DFT results

At the SOGGA level, VCrMnGe (#216) (remark: doubtful) shows a formation energy of -0.26 eV atom⁻¹.
According to HSE06, Sr$_{4}$GeTeSe$_{4}$ (#87) (remark: doubtful: it includes the strain energy of another functional's geometry) has a formation energy of -1.73 eV atom⁻¹.
According to PBEsol, Ta2OsIr2NiZn2 (C222) (C222 order) has a formation energy of -0.36 eV atom⁻¹.
According to r2SCAN, Ge5Te7 (C2/m) has a formation energy of 0.02 eV atom⁻¹.
At the TM level, Cs$_{3}$OsO$_{4}$ (#139) (remark: doubtful: it includes the strain energy of another functional's geometry) shows a formation energy of -1.37 eV atom⁻¹.
At the HSE06 level, TiMo$_{5}$ (#65) shows a formation energy of -0.11 eV atom⁻¹.
At the PBEsol level, Hf$_{2}$Au$_{4}$Cd$_{3}$ (#164) shows a formation energy of -0.33 eV atom⁻¹.
According to HSE06, La2Au3Al4Ge (P-4m2) (remark: doubtful: it includes the strain energy of another functional's geometry) has a formation energy of -0.79 eV atom⁻¹.
At the PET-OMat-S (machine-learned potential) level, CoPS (#31) shows a formation energy of -0.56 eV atom⁻¹.
According to PET-OMAD-S (machine-learned potential), CdHg$_{3}$S$_{4}$ (#7) has a formation energy of -0.30 eV atom⁻¹.
According to PET-OMat-S (machine-learned potential), TaRe$_{2}$S$_{3}$Se$_{3}$ (#8) (remark: doubtful: it includes the strain energy of another functional's geometry) has a formation energy of -0.57 eV atom⁻¹.
At the PET-MAD-S 1.6+D3(BJ) (machine-learned potential) level, NS$_{3}$F (#7) shows a formation energy of -0.19 eV atom⁻¹.
At the PBEsol level, SrCu$_{2}$AsF$_{8}$ (#2) shows a formation energy of -2.12 eV atom⁻¹.
At the PET-MAD-S 1.6 (machine-learned potential) level, ZrRh6Au2 (Immm) shows a formation energy of -0.25 eV atom⁻¹.
According to SCAN, Cs2Au2HfSe4 (C222) has a formation energy of -1.07 eV atom⁻¹.
According to r2SCAN, LaAu$_{2}$AlO$_{4}$ (#12) has a formation energy of -2.09 eV atom⁻¹.
According to HSE06, Li$_{2}$SiWO$_{6}$ (#146) has a formation energy of -2.33 eV atom⁻¹.
At the AM05 level, In$_{4}$AlP$_{3}$Sb$_{2}$ (#119) shows a formation energy of -0.14 eV atom⁻¹.
According to PET-MAD-S 1.6 (machine-learned potential), Cs2GeCl5Br (I4mm) has a formation energy of -1.63 eV atom⁻¹.
At the PBEsol level, CoFeAs (#129) shows a formation energy of -0.17 eV atom⁻¹.
According to BLYP, Ge$_{2}$Se$_{5}$ (#12) (remark: doubtful: it includes the strain energy of another functional's geometry) has a formation energy of -0.01 eV atom⁻¹.
At the PBEsol level, Hg5ZnS4TeSe (Pm) shows a formation energy of -0.23 eV atom⁻¹.
At the r2SCAN level, CdSnCu$_{2}$O$_{4}$ (#25) shows a formation energy of -0.86 eV atom⁻¹.
At the AM05 level, Mg$_{3}$PN$_{3}$ (#194) shows a formation energy of -0.51 eV atom⁻¹.
According to PBEsol, Ir$_{8}$Ge (#139) has a formation energy of 0.09 eV atom⁻¹.
At the r2SCAN level, Na$_{5}$Co$_{2}$S$_{4}$Br (#107) (remark: doubtful: it includes the strain energy of another functional's geometry) shows a formation energy of -1.15 eV atom⁻¹.
At the PET-MAD-S 1.6 (machine-learned potential) level, In$_{2}$Ga$_{2}$Al$_{2}$SbN$_{5}$ (#5) shows a formation energy of -0.36 eV atom⁻¹.
According to LDA, RbNa$_{5}$As$_{2}$ (#71) has a formation energy of -0.43 eV atom⁻¹.
According to r2SCAN, CdHg2Zn2Se5 (R3m) has a formation energy of -0.55 eV atom⁻¹.
According to r2SCAN, SbGaO3 (Pm-3m) has a formation energy of -1.29 eV atom⁻¹.
According to SevenNet-l3i5 (machine-learned potential), Mn$_{2}$FeSi (#216) has a formation energy of -0.38 eV atom⁻¹.
According to PET-OMAD-S+D3(BJ) (machine-learned potential), Ag$_{2}$LiSbTe$_{4}$ (#121) has a formation energy of -0.03 eV atom⁻¹.